Simulation summary

| Formula | System | Theory | Remark | Net Ru growth per cycle (200 °C) [atoms/nm²] | Net Ru growth per cycle (300 °C) [atoms/nm²] | Net Ru growth per cycle (400 °C) [atoms/nm²] |
|---|---|---|---|---|---|---|
| Ru growth on Ru(0001) by thermal ALD with alternating pulses of Ru(acac)3 and H₂ | doses: 10 Pa for 2 s then 100 Pa for 10 s, with 5 s purges, acac: acetylacetonate | a mean-field microkinetic model on optB88-vdW//rev-vdW-DF2 (worse than guessing on published processes) | this model missed its lab check; the model has no sink for the precursor's carbon, so any that stays limits growth; self-limited growth, with solid C favoured | 0.25 | 0.51 | 0.46 |